At the DFT (r2SCAN) level, a Zn atom (bonded to 4 O; 2.97 Å from the defect) at interstitial H (charge -1; as a hydroxyl; nearest metals Zn at 2.5 Å, Ga at 2.5 Å, In at 2.6 Å, In at 2.7 Å and Zn at 3.0 Å) in low-density non-crystalline InGaZnO4 (mass density 5.24 g/cm³) (remark: not checked against measurements; a learned potential made the glass; metals trap two of the electrons, and in HSE06 such forms are almost never as stable as charge +1; includes a lasting rearrangement of the glass; without the cell's charged background, about 0.2 eV higher per unit of positive charge; with the core hole its sign may differ) shows a Zn 1s XPS binding energy shift (initial-state approximation) referenced to the mean of all Zn sites in the defect-free film of -0.03 eV and an initial-state Zn 1s core-level shift (CLS) from the same atom's binding energy in the pristine structure of 0.12 eV.